Simulation summary

Q: What does MACE-MPA-0 (machine-learned potential) give for Sr2ZrRuO6 in I4/m (+1% biaxial strain in the (001) plane)?
A: The energy relative to the unstrained cell is 2.147 meV/atom and the mean in-plane stress, positive in tension is 2.536 GPa.

Task: estimate the PET-MAD-S 1.6 (machine-learned potential) result for baddeleyite-type NbNO (-1.5% uniaxial strain along [001]).
Answer: energy relative to the unstrained cell 3.028 meV/atom and uniaxial stress, positive in tension -6.036 GPa

Task: estimate the PBEsol result for α-Si3N4 in P31c (-1% biaxial strain in the (10-10) plane).
Answer: energy relative to the unstrained cell 3.064 meV/atom and mean in-plane stress, positive in tension -4.687 GPa

Task: estimate the SevenNet-0 (machine-learned potential) result for WAl4 in I4/m (-1.2% biaxial strain in the (100) plane).
Answer: energy relative to the unstrained cell 1.062 meV/atom and mean in-plane stress, positive in tension -0.981 GPa

Task: estimate the LDA result for thortveitite-type Zn2V2O7 (-3.6% uniaxial strain along [100]).
Answer: energy relative to the unstrained cell 6.244 meV/atom and uniaxial stress, positive in tension -5.092 GPa

Q: What does LDA give for CaTiSiO5 in C2/c (+4.5% biaxial strain in the (100) plane)?
A: The energy relative to the unstrained cell is 46.97 meV/atom and the mean in-plane stress, positive in tension is 13.76 GPa.

Task: estimate the PET-MAD-S 1.6 (machine-learned potential) result for B4N3P in Pmm2 (+1.2% uniaxial strain along [010]).
Answer: energy relative to the unstrained cell 1.926 meV/atom and uniaxial stress, positive in tension 7.074 GPa

Task: estimate the LDA result for Au2SrSnO4 in P-3m1 (+3.6% biaxial strain in the (10-10) plane).
Answer: energy relative to the unstrained cell 18.94 meV/atom and mean in-plane stress, positive in tension 5.107 GPa

Q: What does MACE-MPA-0 (machine-learned potential) give for SrPb in Cmcm (-1% uniaxial strain along [100])?
A: The energy relative to the unstrained cell is 0.532 meV/atom and the uniaxial stress, positive in tension is -0.454 GPa.

Q: What does GFN1-xTB (tight binding) give for ordered GaP0.2As0.8 in R3m (+1.5% biaxial strain in the (0001) plane)?
A: The energy relative to the unstrained cell is 3.885 meV/atom and the mean in-plane stress, positive in tension is 1.730 GPa.

Q: What does vdW-DF2 give for ordered SnS0.75Se0.5Te0.75 in Pm (-2.4% uniaxial strain along [010]) (remark: doubtful: it includes the strain energy of another functional's geometry)?
A: The energy relative to the unstrained cell is 17.98 meV/atom.

Task: estimate the PBE result for ordered Sn0.5Ge0.25Si0.25O2 in Cmmm (+1.5% biaxial strain in the (001) plane).
Answer: energy relative to the unstrained cell 4.741 meV/atom and mean in-plane stress, positive in tension 4.593 GPa

Q: What does GFN1-xTB (tight binding) give for Si2GeSn in P3m1 (+1.6% uniaxial strain along [11-20], other dimensions held)?
A: The energy relative to the unstrained cell is 1.930 meV/atom and the uniaxial stress, positive in tension is 1.588 GPa.

Task: estimate the Stillinger-Weber (force field) result for a two-dimensional (2D) nanosheet of ordered Mo0.25W0.75Se2 (+1% biaxial strain in its plane).
Answer: energy relative to the unstrained cell 2.879 meV/atom and mean in-plane stress, positive in tension 1.443 N/m

Task: estimate the PBEsol result for Si3Sb4 in P63/m (+1.5% uniaxial strain along [1-100]).
Answer: energy relative to the unstrained cell 0.805 meV/atom and uniaxial stress, positive in tension 0.576 GPa

Task: estimate the rev-vdW-DF2 result for ZrTi3O8 in P-4m2 (-3.6% biaxial strain in the (110) plane).
Answer: energy relative to the unstrained cell 20.67 meV/atom and mean in-plane stress, positive in tension -7.454 GPa

Task: estimate the PBE result for ordered CdSe0.5Te0.5 in P3m1 (+1.5% biaxial strain in the (0001) plane).
Answer: energy relative to the unstrained cell 2.953 meV/atom and mean in-plane stress, positive in tension 1.022 GPa

Task: estimate the PET-OMat-S (machine-learned potential) result for MgO in Fm-3m (+1.6% biaxial strain in the (111) plane, other dimensions held).
Answer: energy relative to the unstrained cell 5.845 meV/atom and mean in-plane stress, positive in tension 5.879 GPa

Q: What does PET-OMat-S (machine-learned potential) give for CdZn3S4 in P3m1 (-1.2% uniaxial strain along [1-100])?
A: The energy relative to the unstrained cell is 0.719 meV/atom and the uniaxial stress, positive in tension is -0.895 GPa.

Q: What does Stillinger-Weber (force field) give for ordered Hg0.5Zn0.5Se in P3m1 (+1% uniaxial strain along [0001])?
A: The energy relative to the unstrained cell is 0.505 meV/atom and the uniaxial stress, positive in tension is 0.649 GPa.

Q: What does CHGNet 0.3.0 (machine-learned potential) give for GaAlN2 in Cm (-1.2% biaxial strain in the (100) plane)?
A: The energy relative to the unstrained cell is 3.551 meV/atom and the mean in-plane stress, positive in tension is -4.332 GPa.

Task: estimate the PET-OMAD-S (machine-learned potential) result for ordered Ge0.25Si0.75 in P2/m (+1% uniaxial strain along [100], other dimensions held).
Answer: energy relative to the unstrained cell 1.131 meV/atom and uniaxial stress, positive in tension 1.750 GPa

Q: What does LDA give for GaAlO3 in R3c (-1% biaxial strain in the (0001) plane) (remark: doubtful)?
A: The energy relative to the unstrained cell is 3.286 meV/atom.

Q: What does rigid-ion Morse (force field) give for Ba2SnTiO6 in P4/mmm (+1.6% biaxial strain in the (001) plane, other dimensions held)?
A: The energy relative to the unstrained cell is 7.389 meV/atom and the mean in-plane stress, positive in tension is 5.276 GPa.